Computed values

Calculations on IrCoSb2Te2 in P2_1 with ωB97X (remark: doubtful: it includes the strain energy of another functional's geometry) yield an energy of mixing from IrSbTe and CoSbTe in the P213 structure of 10.41 meV/atom.